Calculated properties

## bare Ru(0001), H2O adsorbed on a full inhibitor layer of N,N-dimethylaniline (bound by PhNMe2 → C8H10N* + ½ H2; 1.9 per nm²), 1.57 nm² cell
optB88-vdW//r2SCAN+rVV10 results
remark: r2SCAN+rVV10 missed its lab check on layers' densities and losses
molecular adsorption energy (negative if bound): -0.42 eV

## clean W(110), reaction [C6H5N]H* + SiH(NMe2)3 → [C6H5N]SiH(NMe2)2* + HNMe2 (SiH(NMe2)3 = tris(dimethylamino)silane) at a full inhibitor layer of aniline (bound by aniline → C6H6N* + ½ H2; 2.7 per nm²), in-plane cell area 1.48 nm², pressure of the gas 10 Pa
transition-state theory on rev-vdW-DF2//r2SCAN+rVV10 results
remark: not checked against measurements; with estimated vibrations
log10 of the rate constant of the reaction from the adsorbed state in s⁻¹ (250 °C): -8.7